Simulation summary

* SrInGeH [P3m1, #156]: vdW-DF3-opt2 lowest optical phonon at the zone centre (negative if imaginary) 100.7 cm⁻¹
* MgCd2SeTe2 [Cm], at 2 GPa: r2SCAN lowest optical phonon at the zone centre (negative if imaginary) 36.61 cm⁻¹, mean lattice thermal conductivity at 300 K 3.791 W/(m K), mean lattice thermal conductivity at 300 K with a single isotope of each element 3.846 W/(m K)
* ScVO4 [Cmcm]: r2SCAN lowest optical phonon at the zone centre (negative if imaginary) 142.0 cm⁻¹, mean lattice thermal conductivity at 300 K 10.69 W/(m K), mean lattice thermal conductivity at 300 K with a single isotope of each element 10.70 W/(m K)
* Ta4W5 [P-3m1, #164]: HSE06 lowest optical phonon at the zone centre (negative if imaginary) 110.0 cm⁻¹
* Ga3Al2BAs6 [P3m1, #156], +1.6% (0001) biaxial strain: PET-OMAD-S (machine-learned potential) lowest optical phonon at the zone centre (negative if imaginary) 39.41 cm⁻¹
* TeS2 (tellurium disulfide) [C2, #5], +4.5% shear deformation between [001] and [010]: PET-MAD-S 1.6+D3(BJ) (machine-learned potential) (remark: doubtful: it relaxed to a cell whose proportions differ from the given one's by over 8%) lowest optical phonon at the zone centre (negative if imaginary) 132.4 cm⁻¹
* Zn2Ni3Si [R-3m, #166]: PET-OMat-S (machine-learned potential) lowest optical phonon at the zone centre (negative if imaginary) -33.90 cm⁻¹
* GaAl2BAs4 [R3m]: GFN1-xTB (tight binding) lowest optical phonon at the zone centre (negative if imaginary) 29.10 cm⁻¹
* MgLu2Zn [Fm-3m, #225]: HISS lowest optical phonon at the zone centre (negative if imaginary) 103.5 cm⁻¹
* MgCd2WO6 [R3, #146]: HSE06 lowest optical phonon at the zone centre (negative if imaginary) 51.95 cm⁻¹
* Sn3PtS6Se2 [P3m1, #156], +2.4% strain along the [11-20] axis, no transverse cell relaxation: r²SCAN+D3(BJ) lowest optical phonon at the zone centre (negative if imaginary) 15.32 cm⁻¹
* Au5Al3 [Cmmm, #65]: PET-OMat-S (machine-learned potential) (remark: doubtful: it relaxed to a cell whose proportions differ from the given one's by over 8%) lowest optical phonon at the zone centre (negative if imaginary) -33.65 cm⁻¹
* SrPt2Cd3 [P6/mmm, #191]: HSE06 lowest optical phonon at the zone centre (negative if imaginary) 58.86 cm⁻¹
* InAl3SbAs3 [P3m1, #156], at the lattice parameters of GaAl3SbAs3: PET-OMAD-S (machine-learned potential) lowest optical phonon at the zone centre (negative if imaginary) 36.05 cm⁻¹
* Al4GaN5 [R-3m, #166]: PBEsol lowest optical phonon at the zone centre (negative if imaginary) 135.1 cm⁻¹, mean electronic relative permittivity 5.623, lattice thermal conductivity across the c axis at 300 K 26.01 W/(m K), long-wavelength refractive index (mean over directions) 2.371, birefringence (extraordinary less ordinary index) -0.002
* CuSO4 (cupric sulfate) [I-4, #82]: r2SCAN (remark: doubtful: the cells may be in different spin or electronic states, so their differences needn't come from the stated change) lowest optical phonon at the zone centre (negative if imaginary) 119.0 cm⁻¹
* CuTa2Sb3 [P-4m2, #115], at the lattice parameters of CuZr2Sb3: PBEsol lowest optical phonon at the zone centre (negative if imaginary) 74.63 cm⁻¹
* InPt2Si2 [C2/m]: HSE06 lowest optical phonon at the zone centre (negative if imaginary) 54.46 cm⁻¹
* wolframite nickel tungsten oxide, +1.5% (010) biaxial strain: PBEsol (remark: not the ground state) lowest optical phonon at the zone centre (negative if imaginary) 94.32 cm⁻¹
* YRu [P63/mmc]: PBEsol lowest optical phonon at the zone centre (negative if imaginary) 86.58 cm⁻¹, resistivity from phonons at 300 K (in the basal plane) 53.20 μΩ cm, resistivity from phonons at 300 K (along c) 2.789 μΩ cm, electron-phonon coupling constant λ 0.368, electrons' mean free path at 300 K 15.43 nm
* NaTaO2 [P6_3/mmc, #194]: r²SCAN+D3(BJ) lowest optical phonon at the zone centre (negative if imaginary) 62.60 cm⁻¹, mean electronic relative permittivity 6.967, long-wavelength refractive index (mean over directions) 2.639
* TiCoZn [Cmcm], on the lattice of ZrCoZn: MACE-MPA-0 (machine-learned potential) lowest optical phonon at the zone centre (negative if imaginary) 80.79 cm⁻¹
* YCuOTe [P4/nmm], at 5 GPa: r2SCAN lowest optical phonon at the zone centre (negative if imaginary) 60.35 cm⁻¹
* Nb3C2 [P4/mbm, #127], at the lattice parameters of Nb3B2: PBEsol lowest optical phonon at the zone centre (negative if imaginary) 69.32 cm⁻¹